DFT results

When In5 Te6 in C2/m, #12 ((010) biaxial strain, ε$_∥$ = -4.5%, ε$_⊥$ = 0) is calculated with HSE, the computed bandgap energy is 0.00 eV.
When Cu1 Se1 Te1 Ti6 in P$\bar{6}$, #174 is calculated with r²SCAN, the cell parameter a is 6.982 Å, the cell length c is 3.552 Å, the volumetric mass density is 6.172 g/cm3 and the average nearest-neighbour interatomic distance is 2.589 Å.